Computed values

Q: What does transition-state theory on rev-vdW-DF2//r²SCAN+rVV10 give for the ligand transfer O* + Hacnac → O-H* + acnac* (acnac = 4-iminopent-2-en-2-olate), which hands acnac to a top Ti atom (originally bonded to 5 O) on bare rutile TiO2(110) (1.15 nm² cell) (remark: not checked against measurements; sensitive to the slab's thickness)?
A: The log10 of the rate constant of crossing the barrier in s⁻¹ (from the adsorbed state, 150 °C) is 7.2, the log10 of the rate constant of crossing the barrier in s⁻¹ (from the adsorbed state, 250 °C) is 8.3 and the log10 of the rate constant of crossing the barrier in s⁻¹ (from the adsorbed state, 350 °C) is 9.0.

Q: What does vdW-DF2 give for CoCp2 adsorbed on bare Pt(111) (molecular adsorption, coverage 0.94 nm⁻²) (remark: partly dissociated, with a bond stretched by over 18%)?
A: The shortest bond from adsorbate Co to surface Pt is 2.43 Å.

Q: What does rev-vdW-DF2//r²SCAN+rVV10 give for the reaction Sc(hfac)2* + Hhfac(g) → Sc(hfac)3* + H* (on O) at a top Sc atom (originally bonded to 5 O) on bare bixbyite Sc2O3(111) (1.67 nm² cell) (remark: not checked against measurements; a state may be metastable; crowded by its periodic images; the last uptake includes an O atom's return to its site)?
A: The reaction energy of the ligand's uptake is -1.58 eV.

Task: estimate the DFT (r2SCAN) result for a Ga atom (bonded to 4 O; 3.86 Å from the defect) at an O vacancy with one H 2.1 Å away (charge -1; as H on metal; the missing O was bonded to 1 Ga and 2 Zn; the metals nearest to the vacant site are Zn at 1.4 Å, Ga at 1.6 Å, Zn at 2.8 Å, Zn at 3.4 Å and Zn at 3.6 Å) in amorphous InGaZnO4 (remark: such values missed their lab check; a learned potential made the glass; metals trap two of the electrons, and in HSE06 such forms are almost never as stable as charge +1).
Answer: quadrupole coupling C_Q of ⁷¹Ga -16.2 MHz and field-gradient asymmetry η 0.87

Q: What does HISS give for N on O's site near the interface of monoclinic HfO2(001) on amorphous SiO2 (0.5 Å from interface 2 on the monoclinic HfO₂ side, 2 Hf + 1 Si neighbours) (remark: one site in one model; involves a charge at which the stack's own anions bond to each other; the same calculation in HSE06 missed its lab check)?
A: The effective correlation energy U (charge +1) is -0.13 eV and the effective correlation energy U (charge 0) is 1.42 eV.

Task: estimate the r²SCAN+rVV10 result for the etch step (*O)SiF3 + F2(g) → *OF + SiF4(g) (F2 breaking the last Si-O back bond; once the site has reacted with 1 HF) on α-quartz SiO2(0001) with 9.7 geminal silanols per nm² (1.44 nm² cell).
Answer: change in the cell's outward dipole (after the step, with any gaseous product gone, from the surface before the step) 0.04 e Å

Task: estimate the binary-encounter-Bethe (BEB) theory on Hartree-Fock orbitals with an ωB97M-V threshold result for gaseous POCl3 (name: phosphoryl chloride) (remark: this method missed its lab check).
Answer: peak total electron-impact ionization cross section 12.2 Å²

Q: What does r²SCAN on HSE06 geometries give for a calcium substitutional on aluminum complexed with a chlorine substitutional on oxygen (Ca_{Al}–Cl_{O}) in α-Al₂O₃ (R3̄c) (charge +1, spin 1/2, about C1 symmetry, nucleus: Al with 6 O at 1.78 to 2.22 Å, 2.22 Å from the atom with the most spin) (remark: the isotropic part lacks core polarization)?
A: The isotropic ²⁷Al hyperfine coupling a is -17.6 MHz and the axial ²⁷Al hyperfine coupling b (A∥ = a + 2b) is 0.37 MHz.